According to r²SCAN, Mg6PtCu2 [Immm] has a resistivity times mean free path along worst axis of 16.5 ×10⁻¹⁶ Ω m².

According to r²SCAN, LaCu6Ga4 [P-6m2] has a resistivity times mean free path along worst axis of 16.8 ×10⁻¹⁶ Ω m².

According to r²SCAN, Sc3HfSi8 [Pmm2] has a resistivity times mean free path along worst axis of 42.2 ×10⁻¹⁶ Ω m².

According to r²SCAN, Sr2CaNbO6 [C2/m] has a resistivity times mean free path along worst axis of 78.9 ×10⁻¹⁶ Ω m² and a spin polarisation of current of -100 %.

According to r²SCAN, NiCu15 [P-6m2] has a resistivity times mean free path along worst axis of 11.5 ×10⁻¹⁶ Ω m².

At the r²SCAN level, ZrNb6Sn6 [P6/mmm] shows a resistivity times mean free path along worst axis of 32.1 ×10⁻¹⁶ Ω m².

At the r²SCAN level, Hf3TiAl8 [R3m] shows a resistivity times mean free path along worst axis of 54.1 ×10⁻¹⁶ Ω m².

At the r²SCAN level, Ni2IrZnB [P4/mmm] shows a resistivity times mean free path along worst axis of 67.7 ×10⁻¹⁶ Ω m².

At the r²SCAN level, Pr3Ni4Ge4 [Immm] shows a resistivity times mean free path along worst axis of 25.2 ×10⁻¹⁶ Ω m².

According to r²SCAN, AgSn [Cmcm] has a resistivity times mean free path along worst axis of 11.5 ×10⁻¹⁶ Ω m².

According to r²SCAN, MgCoGe [Pnma] has a resistivity times mean free path along worst axis of 51.9 ×10⁻¹⁶ Ω m².

At the r²SCAN level, Ag3Au3Zn2 [Cmcm] shows a resistivity times mean free path along worst axis of 13.2 ×10⁻¹⁶ Ω m².

According to r²SCAN, LaRhCuGa2 [P4/nmm] has a resistivity times mean free path along worst axis of 20.1 ×10⁻¹⁶ Ω m².

At the r²SCAN level, Co6Ge5 [C2/m] shows a resistivity times mean free path along worst axis of 38.0 ×10⁻¹⁶ Ω m² and a spin polarisation of current of -5 %.

According to r²SCAN, HoPtSi [Pnma] has a resistivity times mean free path along worst axis of 23.9 ×10⁻¹⁶ Ω m².

According to r2SCAN+rVV10, NiPtBi6 [C2/m] has a resistivity times mean free path along worst axis of 23.6 ×10⁻¹⁶ Ω m².

At the r²SCAN level, Fe4Pt5Ag [P4/mmm] shows a resistivity times mean free path along worst axis of 17.3 ×10⁻¹⁶ Ω m² and a spin polarisation of current of 41 %.

According to r²SCAN, CaLa4N4 [I4/m] has a resistivity times mean free path along worst axis of 41.9 ×10⁻¹⁶ Ω m² and a spin polarisation of current of -1 %.

According to r²SCAN, Y2PS [R-3m] has a resistivity times mean free path along worst axis of 17.3 ×10⁻¹⁶ Ω m².

According to r²SCAN, La4Ru3 [C2/m] has a resistivity times mean free path along worst axis of 72.0 ×10⁻¹⁶ Ω m².

According to r²SCAN, Ag5SF2 [Cm] has a resistivity times mean free path along worst axis of 254 ×10⁻¹⁶ Ω m².

At the r²SCAN level, HfMn6Ga2Sn4 [P6/mmm] shows a resistivity times mean free path along worst axis of 26.3 ×10⁻¹⁶ Ω m² and a spin polarisation of current of 43 %.

According to r²SCAN, Nb3Mo2 [I4/mmm] has a resistivity times mean free path along worst axis of 9.31 ×10⁻¹⁶ Ω m².

According to r²SCAN, La3Ni8Au [R3m] has a resistivity times mean free path along worst axis of 36.3 ×10⁻¹⁶ Ω m² and a spin polarisation of current of -25 %.